Simulation summary

r2SCAN predicts that N on the S site (site 1 of 3) in In₆Se₃S₅ [R3m, no. 160] (on 1 of 10 sublattice sites) has an a-axis lattice constant of 7.767 angstrom, a c-axis length of 19.79 angstrom, an average of the 4 shortest interatomic distances from the doping site of 2.255 angstrom and a relative change in volume per atom of -3.449 %.
PBEsol predicts that a (001) film of zirconium(IV) sulfide (ca. 13 Å thick) has an a-axis lattice constant of 7.282 angstrom, a lattice parameter b of 7.282 angstrom, an average nearest-neighbor distance of 2.494 angstrom and a thickness between the outermost atoms of 10.66 angstrom.
r2SCAN gives Ni6BSn2 [Fm-3m] an a-axis lattice constant of 7.550 angstrom, a mass density of 9.267 g/cc, an average nearest-neighbor distance of 2.102 angstrom and a minimum interatomic distance of 1.940 angstrom.
r2SCAN gives CsNi₂F₆ [I4₁/amd, no. 141] an a-axis lattice constant of 7.152 angstrom and a c-axis length of 10.11 angstrom.
r2SCAN gives Sc₃GaN₄ [Pmmm, no. 47] an a-axis lattice constant of 3.135 angstrom, a lattice parameter b of 4.469 angstrom and a c-axis length of 12.50 angstrom.
r2SCAN predicts that Nb on the Cu site in L12 AuCu₃ [Pm3̄m, no. 221] (on 1 of 24 sublattice sites) has an a-axis lattice constant of 3.759 angstrom, an average of the 12 shortest interatomic distances from the doping site of 2.697 angstrom and a relative change in volume per atom of 1.770 %.
r2SCAN gives a sheet of Hf2SnS5Se an a-axis lattice constant of 3.677 angstrom, a lattice parameter b of 19.20 angstrom and a thickness between the outermost atoms of 3.205 angstrom.
r2SCAN+D3(BJ) predicts that Sb on the Mo site in WMoS₂Te₂ [P2₁/m, no. 11] (on 1 of 4 sublattice sites) has an a-axis lattice constant of 5.997 angstrom, a lattice parameter b of 3.335 angstrom, a c-axis length of 14.38 angstrom, an average of the 3 shortest interatomic distances from the doping site of 2.634 angstrom and a relative change in volume per atom of 2.166 %.
r2SCAN gives LaPdIn₄Ga₂ [P4/mmm, no. 123] an a-axis lattice constant of 4.595 angstrom and a c-axis length of 8.624 angstrom.
r2SCAN predicts that Y₆SbP₂Se₃ [P1̄, no. 2] has an a-axis lattice constant of 4.094 angstrom, a lattice parameter b of 8.279 angstrom and a c-axis length of 9.207 angstrom.
r2SCAN gives Ge₉Si₇ [Pmm2, no. 25] an a-axis lattice constant of 3.935 angstrom, a lattice parameter b of 3.936 angstrom and a c-axis length of 22.24 angstrom.
r2SCAN+D3(BJ) gives Ta3S2 [I4/mmm] an a-axis lattice constant of 3.307 angstrom and a c-axis length of 15.49 angstrom.
r2SCAN gives Ca₂YAu₃ [Cmmm, no. 65] an a-axis lattice constant of 5.071 angstrom, a lattice parameter b of 15.39 angstrom and a c-axis length of 3.580 angstrom.
r2SCAN gives Sr on the La site in LaPdSi [P2₁3, no. 198] (on 1 of 8 sublattice sites) an a-axis lattice constant of 6.472 angstrom, an average of the 20 shortest interatomic distances from the doping site of 3.638 angstrom and a relative change in volume per atom of 0.116 %.
r2SCAN predicts that ZrIr [Cmcm, no. 63] has an a-axis lattice constant of 3.428 angstrom, a lattice parameter b of 19.69 angstrom, a c-axis length of 4.338 angstrom, a mass density of 12.86 g/cc, an average nearest-neighbor distance of 2.720 angstrom and a minimum interatomic distance of 2.702 angstrom.
r2SCAN predicts that Br substituting for Se (site 1 of 2) in Zn3Se2Te [P3m1] (1 in 8) has an a-axis lattice constant of 4.170 angstrom, a c-axis length of 10.10 angstrom, an average of the 4 shortest interatomic distances from the doping site of 2.723 angstrom and a relative change in volume per atom of 2.916 %.
r2SCAN gives Hg on the Al site (site 6 of 9) in Pt₄Cu₂Al₉ [P3m1, no. 156] (on 1 of 27 sublattice sites) an a-axis lattice constant of 4.208 angstrom, a c-axis length of 15.39 angstrom, an average of the 11 shortest interatomic distances from the doping site of 2.857 angstrom and a relative change in volume per atom of 0.925 %.
r2SCAN gives Zr on the Sn site in zeta′-Au₅Sn (on 1 of 4 sublattice sites) an a-axis lattice constant of 5.109 angstrom, a c-axis length of 14.59 angstrom, an average of the 12 shortest interatomic distances from the doping site of 2.919 angstrom and a relative change in volume per atom of -0.291 %.
r2SCAN gives N on the O site in FrYO₂ [P6₃/mmc, no. 194] (on 1 of 16 sublattice sites) an a-axis lattice constant of 3.587 angstrom, a c-axis length of 13.90 angstrom, an average of the 3 shortest interatomic distances from the doping site of 2.424 angstrom and a relative change in volume per atom of 0.617 %.
r2SCAN predicts that Au on the Cd site (site 2 of 2) in Cd₃HgTe₄ [Pmm2, no. 25] (on 1 of 12 sublattice sites) has an a-axis lattice constant of 4.615 angstrom, a lattice parameter b of 9.242 angstrom, a c-axis length of 6.545 angstrom, an average of the 4 shortest interatomic distances from the doping site of 2.730 angstrom and a relative change in volume per atom of -1.142 %.
r2SCAN predicts that Zr substituting for Ru in RuO2 [P42/mnm] (12.5% Zr) has an a-axis lattice constant of 4.550 angstrom, a c-axis length of 3.105 angstrom, an average of the 6 shortest interatomic distances from the doping site of 2.075 angstrom and a relative change in volume per atom of 3.080 %.
r2SCAN gives Sr₃Zn₃Al [P1̄, no. 2] an a-axis lattice constant of 4.678 angstrom, a lattice parameter b of 6.208 angstrom and a c-axis length of 14.90 angstrom.
r2SCAN+rVV10 predicts that Mo₄S₂Se₅Te [P3m1, no. 156] has an a-axis lattice constant of 3.301 angstrom and a c-axis length of 26.16 angstrom.
HSE06 gives Au on the Al site (4-fold site) in sillimanite (Al₂SiO₅) [Pnma, no. 62] (on 1 of 8 sublattice sites) an a-axis lattice constant of 7.533 angstrom, a lattice parameter b of 5.792 angstrom, a c-axis length of 7.728 angstrom, an average of the 4 shortest interatomic distances from the doping site of 2.036 angstrom and a relative change in volume per atom of 1.444 %.